DFT results

tetragonal B<sub>2</sub>AsP [P-4m2], Be<sub>B</sub> by r2SCAN with HSE06 band edges -> (0/-1) level relative to the valence band maximum 0.06 eV, (0/-1) level's depth below the conduction band minimum 1.75 eV
GaAlO3 [Pna21], (010) surface, ending in half a plane of O over half a plane of O, Al, Ga2AlO3, O, O, Ga2AlO3, Al and 2 O by r2SCAN -> surface energy σ 1.68 J/m²
orthorhombic LiVO<sub>2</sub>(TeO<sub>3</sub>) [P2<sub>1</sub>2<sub>1</sub>2<sub>1</sub>], Te<sub>V</sub> by r2SCAN with HSE06 band edges -> (+1/-1) level relative to the valence band maximum 2.12 eV, (+1/-1) level's depth below the conduction band minimum 1.90 eV
monoclinic ZrO<sub>2</sub> [P2<sub>1</sub>/c], O<sub>i</sub> by r2SCAN with HSE06 band edges -> number of unpaired spins in charge state +2 0.00, number of unpaired spins in charge state +1 1, number of unpaired spins in charge state 0 0.00, number of unpaired spins in charge state -2 0.00
(001) orthorhombic Na<sub>2</sub>In surface [C222<sub>1</sub>], outermost layer a half-occupied layer of Na, subsurface Na, Na and In by r2SCAN -> work function 2.54 eV
(110) monoclinic Ag<sub>2</sub>CdSiTe<sub>2</sub>Se<sub>2</sub> surface [C2], outermost layer a half-occupied layer of Cd, subsurface Te, from the bulk band edges by r2SCAN+rVV10 -> EA 4.41 eV
rhombohedral CdInAsS [R3m], S<sub>As</sub>, growth conditions most conducive to defect formation by r2SCAN+rVV10 with HSE06 band edges -> defect formation energy ΔH<sub>D</sub>,q (q = +1, E<sub>F</sub> = E<sub>V</sub>) -0.56 eV, defect formation energy ΔH<sub>D</sub>,q (q = 0, E<sub>F</sub> = E<sub>V</sub>) 0.34 eV
GaAl2N3 [Cm], C on N's site, site 2a at 0.85 0 0.82 by r2SCAN with HSE06 band edges -> number of unpaired spins in charge state +2 3, number of unpaired spins in charge state +1 2, number of unpaired spins in charge state 0 1, number of unpaired spins in charge state -1 0.00